DFT results

Q: What does rev-vdW-DF2 give for HfSSe (P2/m) (+3% biaxial strain in the (100) plane)?
A: The lowest optical phonon at the zone centre (negative if imaginary) is 43.25 cm⁻¹.

Q: What does PET-MAD-S 1.6 (machine-learned potential) give for rock-salt InSb (Fm-3m) (-1% uniaxial strain along [111])?
A: The lowest optical phonon at the zone centre (negative if imaginary) is 96.85 cm⁻¹.

Q: What does GGA-PBE give for WRu (P4/mmm)?
A: The lowest optical phonon at the zone centre (negative if imaginary) is 138.6 cm⁻¹.

Q: What does rigid-ion Morse (force field) give for SnSi₃O₈ (C2, No. 5)?
A: The lowest optical phonon at the zone centre (negative if imaginary) is 87.41 cm⁻¹.

Task: estimate the DFT-LDA result for In₃Te₄ (Fd-3m, No. 227).
Answer: lowest optical phonon at the zone centre (negative if imaginary) 16.89 cm⁻¹

Q: What does GGA-PBE give for α-Ti ((0001) plane strained biaxially by +2.4%, remaining dimensions unchanged)?
A: The lowest optical phonon at the zone centre (negative if imaginary) is 130.0 cm⁻¹.

Task: estimate the MACE-MPA-0 (machine-learned potential) result for Zr₂Ni (I4/mcm, No. 140).
Answer: lowest optical phonon at the zone centre (negative if imaginary) 81.02 cm⁻¹

Q: What does GGA-PBEsol give for TiSi (Cmmm, No. 65)?
A: The lowest optical phonon at the zone centre (negative if imaginary) is 147.4 cm⁻¹.